r²SCAN gives a V_O + NH complex near the a-HfO2/a-In2O3 interface (in the amorphous HfO2, 1.0 Å away from interface 1) (remark: one site in one model; shallow levels aren't counted; the passivant doesn't stay bonded at the defect; the defect moves or rebonds away from this site; a nearby site is lower; a lower state of another sort isn't counted; includes a wider rearrangement of the stack; a more oxidized form may be more stable; its depth differs with its charge) a stable charge state at the a-In2O3 VBM of 6 e.